Calculated properties

[MS-B86bl] CsKAgSb (Ama2) (remark: doubtful: it includes the strain energy of another functional's geometry): enthalpy of formation = -0.37 eV per atom
[DD-RSH-CAM] F6 Mn2 Sr1 (C2/m) (remark: not the ground state): calculated maximum bandgap in the neighbourhood of the Fermi energy = 9.071 eV, calculated energy gap between occupied and unoccupied states = 9.071 eV, largest on-site spin moment = 4.500 μB
[HSE06] Hf5 Mo1 N6 (P-6m2), neutral Hf-on-Mo antisite defect (HfMo), 48-atom cell, from the pure elements (remark: doubtful: it includes the strain energy of another functional's geometry): defect formation enthalpy ΔHf = -5.18 eV
[HSE06] (110)-oriented In1 Mg1 Sc1 Zn1 surface (F-43m), 12.0 Å film: work function φ = 4.18 eV